Simulation summary

MACE-MPA-0 (machine-learned potential) gives Zr₂PdCu₃In₂ [P4̄m2] a bulk modulus of 122 GPa.